Crystal  Space group  Case  Functional  Conduction band minimum below the vacuum level [eV]
CsVMo2O8  P-3m1  (10-10) surface, 14.7 Å film  DFT (PBEsol)  4.13
H4 N2 Sr1 (0 0 1)  I41/amd, tetragonal  5.5 Å thick film  r2SCAN meta-GGA  1.29